DFT results

B2GP-PLYP-D3(BJ)//ωB97X-D3(BJ) predicts that I⁻ production by DEA to gas-phase AsI$_3$ with AsI$_2$ as the neutral fragment (remark: not checked against measurements) has a thermochemical threshold at 0 K of -1.02 eV.
HSE06 ΔSCF gives an O atom (bonded to 1 Si at 1.67 Å and 2 Ga at 1.88 to 1.99 Å; 0.4 Å into the amorphous SiO2 from the interface) in a stack of SiO$_2$ (amorphous) on Ga$_2$O$_3$(010) (β phase) (remark: atoms' shifts narrowly missed their lab check; one small model of the interface; includes this model's interface dipole) an O 1s binding energy shift with respect to the average peak position within the β-Ga$_2$O$_3$ of 0.93 eV.
HSE predicts that wurtzite-phase AlN in which 4.17% vacancies on the cation sublattice are compensated by 4.17% vacancies on the nitrogen sublattice (stress-free, Al46N46 cell) has a √(C$_{33}$^D/ρ) of 10.33 km/s.
LC-ωPBE-D3(BJ)/SMD//B3LYP-D4 with no outer waters gives the aqueous conversion of [SbCl3(H2O)] (seesaw, singlet) to [SbCl3] (trigonal pyramidal, singlet) (balanced by liquid water) (remark: not checked against measurements) a standard Gibbs energy change at 25 °C of -4.3 kJ mol⁻¹.
r²SCAN gives $\mathrm{Rh_{Zn}}$ in IGZO (ZnInGaO$_4$) [No. 160] a shortest Rh–O bond length, q = 0 of 2.09 Å and a Rh off-site displacement, q = 0 of 0.30 Å.
r2SCAN+rVV10//rev-vdW-DF2 gives the H-transfer step from adsorbed CH$_2$CHCCH$_2$O to the Ru(10-15) surface, CH$_2$CHCCH$_2$O* → CHCHCCH$_2$O* + H* (remark: not checked against measurements) a ΔE of reaction with adsorbates at infinite separation of -0.44 eV.
r2SCAN+rVV10 gives tetragonal (P42/nmc) Hf0.5Zr0.5O2 with Si on 6.25% of the cation sites (clamped to the polar phase's (111) plane at +3% biaxial strain, in its own lowest orientation, one quasi-random Hf15Zr15Si2O64 cell) (remark: the tetragonal cell is distorted, and is tetragonal only on average) a density ρ of 7.803 g/cm^3 and an effective polar vibrational mode frequency of 267 cm^-1.
HSE predicts that near-interface oxygen vacancy in a-HfO$_2$/a-InGaZnO$_4$ (5.7 Å into the amorphous HfO2 from interface 1, at a site bonded to 3 Hf, Fermi level at the VBM of amorphous InGaZnO4, against O2 molecules) (remark: one site in one model; a lower structure may be missing; not checked against measurements) has a defect formation energy in charge state +2 of -3.48 eV.
r²SCAN gives an O atom (bonded to 3 Ga; 3.70 Å from the defect) at interstitial H (charge +1; as a hydroxyl; nearest metals Ga at 2.4 Å, Ga at 2.5 Å, Ga at 2.8 Å, Ga at 3.3 Å and Ga at 3.3 Å) in amorphous Ga$_2$O$_3$ (remark: such values missed their lab check; a learned potential made the glass; includes a lasting rearrangement of the glass) a ¹⁷O quadrupole coupling constant (C_Q) of 5.04 MHz and an asymmetry parameter η of the electric field gradient tensor of 0.50.
PBE0-D3(BJ)//ωB97X-D3(BJ) gives the gas-phase dissociative electron attachment e⁻ + InCl3(NCMe) → InCl3⁻ + MeCN (NCMe: acetonitrile) (remark: not checked against measurements) a thermochemical threshold at 0 K of -1.53 eV.
transition-state theory on rev-vdW-DF2//r2SCAN+rVV10 gives the reaction N-H* + SiCl4 → N-SiCl3* + HCl (first ligand exchange) on β-phase Si$_3$N$_4$(0001) with surface group densities of 6.0 nm⁻² (NH$_2$) and 6.0 nm⁻² (NH) (1.50 nm² cell) (remark: r2SCAN+rVV10 missed its lab check on barriers; a lower path may exist) a log10 r (r in s⁻¹ per free site), from the gas phase at 1 Torr and 100 °C of 1.6, a log10 r (r in s⁻¹ per free site), from the gas phase at 1 Torr and 200 °C of 1.3, a log10 r (r in s⁻¹ per free site), from the gas phase at 1 Torr and 300 °C of 1.2, a log10 r (r in s⁻¹ per free site), from the gas phase at 1 Torr and 400 °C of 1.1, a log10(k/s⁻¹) from the adsorbed state at 100 °C of 10.0 and a log10(k/s⁻¹) from the adsorbed state at 200 °C of 10.6.
ωB97M-V/SMD//B3LYP-D4 with no outer waters predicts that [Fe(C$_2$O$_4$)(OH)(H$_2$O)$_3$] (solvent: water) (octahedral, sextet, ligand bound by 2 carboxyl O; ligand, in any protonation state: oxalate) has a Fe IAO atomic charge of 1.90 e, an intrinsic atomic orbital charge on the oxalate ligand of -1.62 e, a mean net charge per inner-sphere water molecule in the intrinsic atomic orbital basis of 0.11 e, an IAO charge on the hydroxide ligand of -0.60 e, a partial charge on the most positive H atom from intrinsic atomic orbital analysis of 0.441 e and an unpaired spin population on the Fe atom of 4.30.